DFT results

compound, case, functional, remark, result
gaseous InMe2(OSiMe3), name: dimethyl(trimethylsiloxo)indium, ωB97M-V//ωB97X-D3(BJ), -, In 5p character of the added electron's orbital in the geometry-optimised anion 44 %; In 5s character of the added electron's orbital in the geometry-optimised anion 24 %; C 2p character of the added electron's orbital in the geometry-optimised anion 12 %; H 1s character of the added electron's orbital in the geometry-optimised anion 4 %; added-electron orbital character not attributable to occupied free-atom shells (geometry-optimized anion) 8 %; root-mean-square orbital radius r_rms of the excess electron (relaxed anion) 2.2 Å
amorphous In-Ga-Zn oxide (In:Ga:Zn = 2:1:2), "In atom (bonded to 4 O; 3.99 Å from the defect) at interstitial H (charge -1; as H on metal; nearest metals Zn at 1.6 Å, In at 2.0 Å, Zn at 2.8 Å, Zn at 3.5 Å and Zn at 3.6 Å)", r²SCAN, "such values missed their lab check, which had only other elements; a learned potential made the glass; usually not the lowest form at this charge; the sign means little, as η is near 1", C_Q(¹¹⁵In) 219 MHz; asymmetry η_Q of the quadrupole coupling tensor 0.95
reaction CF₃NO(g) + e⁻ → CF₃⁻(g) + NO(g), parent molecule: trifluoronitrosomethane, r2SCAN-D4//ωB97X-D3(BJ), not checked against measurements, 0 K thermochemical limit for the reaction -0.02 eV
oxygen vacancy (V_O) close to the interface between amorphous HfO₂ and amorphous SiO₂ (model 2), "1.2 Å into the amorphous SiO2 from interface 1, total charge 0, reaction: Si-Si + a free H atom → Si• + H-Si, or a bridge of H", HSE, one path at one site in one model; not checked against measurements, activation energy of the forward reaction 0.12 eV; activation energy of the reverse reaction 0.67 eV; energy of reaction (final minus initial state) -0.55 eV
hydrogen interstitial close to the amorphous ZrO₂/amorphous Al₂O₃ interface, "2.8 Å into the amorphous ZrO2 from interface 1, bonded to 1 O at charge +1, bonded to 2 Zr at charge -1", r²SCAN, "one site in one model; a metastable level in HSE06; the glass itself may hold the carrier; the H stays a proton, with its electrons on the stack's own atoms; its depth differs with its charge; the same calculation in HSE06 missed its lab check", "ε(+1/0) − E_VBM, a-ZrO₂ 3.86 eV"
gaseous Sr(O2CH)2⁻, "doublet, anion of: bis(formato)strontium", ωB97X-D3(BJ), -, Sr Hirshfeld charge 0.14 e; Hirshfeld charge on each formato ligand -0.57 e; unpaired spin population on strontium from Hirshfeld analysis 0.95; Hirshfeld spin population on each formato ligand 0.03
the reaction CH2CHCH2O* + O* → CH2CHCHO* + OH* on Ru(0001), -, harmonic transition-state theory on optB88-vdW//rev-vdW-DF2, the same calculation in rev-vdW-DF2 missed its lab check on barriers, "log10 of the site-normalized forward rate constant in s⁻¹ at unit coverages, 200 °C -2.8; log10 of the site-normalized forward rate constant in s⁻¹ at unit coverages, 300 °C 0.1; log10 of the site-normalized forward rate constant in s⁻¹ at unit coverages, 400 °C 2.1; log10 of the reverse rate constant in s⁻¹ at 300 °C, per site at unit coverages 1.7"
amorphous 3:1:2 indium-gallium-zinc oxide, "O atom (bonded to 2 In and 1 Ga at 1.86 to 2.22 Å), defect-free, quenched sample 2", r²SCAN, such values missed their lab check; a learned potential made the glass, oxygen-17 quadrupolar coupling C_Q 4.48 MHz; asymmetry η_Q of the quadrupole coupling tensor 0.76
otherwise H-covered Si(111), "reaction SnCl4(g) → SnCl3* + Cl* (dissociative adsorption) at two neighbouring top atoms (bare Si and bare Si), 1.15 nm² cell", r2SCAN+rVV10, -, change in the product's energy relative to the separated reactants on including ZPE 0.03 eV
clean Si-Co-Si trilayer-terminated CoSi₂(111), "surface Co atom (bonded to 7 Si, and to Si of the adsorbate; 0.5 Å below the adsorbate-free surface's top heavy atom) beside reacted SiH2(NHtBu)2 (split into C8H21N2Si (on Co and Si) and H (on Co and Si)), coverage 0.91 per nm²", r2SCAN ΔSCF on r2SCAN+rVV10 geometries, "its lab check passed, but had no case like this; its calibration, in a metal, may not carry over; other products may be lower", "Co 2p3/2 core-level binding energy (CLBE, Fermi-level reference, aligned to one measured peak) 778.73 eV"
"surface reaction CH₃NH(a) → CH₃(a) + NH(a) over Ni-terminated Ni₂Si(100) (δ phase, axes b < a < c)", -, harmonic transition-state theory on RPBE//rev-vdW-DF2, -, "decadic logarithm of the forward rate coefficient in s⁻¹ at 200 °C -4.7; decadic logarithm of the forward rate coefficient in s⁻¹ at 300 °C -1.5; decadic logarithm of the forward rate coefficient in s⁻¹ at 400 °C 0.7; log10 of the reverse rate constant in s⁻¹ at 300 °C, per site at unit coverages 1.2"
single Rh adatom on free-standing pristine monolayer 1H-MoS₂ under 6% biaxial tensile strain, -, RPBE on r2SCAN+rVV10 geometries, not checked against measurements, "out-of-plane migration barrier through the layer, starting at the deepest site 1.22 eV"
TiN(100) (clean surface), "reaction [C2F3O2]* + MoO2Cl2 → Cl* + [C2F3O2]MoO2Cl* at a full inhibitor layer of CF3COOH (bound by CF3COOH → C2O2F3* + ½ H2; 5.6 per nm²), 1.78 nm² cell", optB88-vdW//r2SCAN+rVV10, "not checked against measurements; from a constrained structure, not a true saddle", E_TS relative to the separated reactants 3.20 eV; ΔE‡ (from the adsorbed state) 3.55 eV
O vacancy in amorphous In–Ga–Zn–O with a cation ratio In:Ga:Zn of 1:3:6, 154-atom sample no. 4, HSE06 (relaxed in HSE06) + transition-state theory with r2SCAN prefactors, a learned potential made the glass; not checked against measurements; corrected for the glass's own relaxation, "log10 of the defect diffusion coefficient in cm²/s at 100 °C, with the Fermi level at the CBM and trapping at charge 0 -20.0; log10 of the defect diffusion coefficient in cm²/s at 200 °C, with the Fermi level at the CBM and trapping at charge 0 -15.9; log10 of the defect diffusion coefficient in cm²/s at 300 °C, with the Fermi level at the CBM and trapping at charge 0 -13.2; log10 of the defect diffusion coefficient in cm²/s at 400 °C, with the Fermi level at the CBM and trapping at charge 0 -11.3"
"free-standing h-BN monolayer with one B vacancy, the 3 atoms bordering it swapped for O, plus one Mo adatom", at the transition state for passing through, r2SCAN+rVV10, -, shortest Mo-N distance 2.19 Å; E_def of the sheet 9.10 eV
gas-phase electron-impact dissociative ionization IrI₂ + e⁻ → I⁺ + IrI + 2e⁻, -, PBE0-D3(BJ)//ωB97X-D3(BJ), "not checked against measurements; includes a large, rough spin-orbit shift", 0 K thermochemical limit for the reaction 13.25 eV